Computed values

Calculations on a (11$\bar{2}$0)-oriented surface of CoAlO$_3$ (R$\bar{3}$, rhombohedral) (film thickness 9.6 Å) with GGA-PBEsol yield a surface energy γ of 2.18 J/m2.
Calculations on a (10$\bar{1}$0)-oriented surface of wurtzite AlSb (film thickness 15.0 Å) with LAK (remark: doubtful: it includes the strain energy of another functional's geometry) yield a surface energy γ of 0.60 J/m2.
Calculations on a (100)-oriented surface of PdPt (P4/nmm, tetragonal) (film thickness 4.1 Å) with GGA-PBE (remark: doubtful: it includes the strain energy of another functional's geometry) yield a surface energy γ of 1.80 J/m2.
Calculations on the (010) surface of SnGe2N4 (P21/m) (8.0 Å film) with GGA-PBEsol yield a surface energy γ of 1.83 J/m2.
With GGA-PBE, we obtain for the (11-20) surface of MoRuN2 (P63/mmc) (5.8 Å film) a surface energy γ of 1.59 J/m2.
Calculations on a (001)-oriented surface of PbF$_2$ (P4$_1$2$_1$2, tetragonal) (film thickness 8.0 Å) with GGA-PBEsol yield a surface energy γ of 0.29 J/m2.
Calculations on the (100) surface of ε-Cu3Sn (Pmmn) (8.5 Å film) with GGA-PBEsol yield a surface energy γ of 1.08 J/m2.
With PET-OMat-S (machine-learned potential), we obtain for a (110)-oriented surface of B1 BaS (film thickness 13.7 Å) a surface energy γ of 0.63 J/m2.
Calculations on the (11-20) surface of Li2Si (R-3m) (8.6 Å film) with LDA (remark: doubtful: it includes the strain energy of another functional's geometry) yield a surface energy γ of 0.68 J/m2.
With SevenNet-l3i5 (machine-learned potential), we obtain for a (11$\bar{2}$0)-oriented surface of YScInN$_3$ (P3m1, trigonal) (film thickness 6.7 Å) a surface energy γ of 1.69 J/m2.
With GGA-PBEsol, we obtain for a (010)-oriented surface of SrCaSi (Pnma, orthorhombic) (film thickness 7.3 Å) a surface energy γ of 0.83 J/m2.
Calculations on a (010)-oriented surface of ordered PtSe$_{0.5}$Te$_{1.5}$ (Cm, monoclinic) (film thickness 8.0 Å) with GGA-PBEsol yield a surface energy γ of 0.92 J/m2.
Calculations on a (110)-oriented surface of B2 W$_{0.5}$Mo$_{0.5}$ (Pm$\bar{3}$m, cubic) (film thickness 17.8 Å) with rev-vdW-DF2 yield a surface energy γ of 3.40 J/m2.
With r²SCAN, we obtain for a (010)-oriented surface of In$_3$Al$_2$GaP$_3$As$_3$ (Cm, monoclinic) (film thickness 18.4 Å) (remark: doubtful: it includes the strain energy of another functional's geometry) a surface energy γ of 0.78 J/m2.
Calculations on the (010) surface of Co4Pd (Immm) (3.5 Å film) with MACE-MPA-0 (machine-learned potential) yield a surface energy γ of 2.21 J/m2.
With GGA-PBE, we obtain for a (10$\bar{1}$0)-oriented surface of PdNiSi (P$\bar{6}$2m, hexagonal) (film thickness 15.9 Å) a surface energy γ of 1.71 J/m2.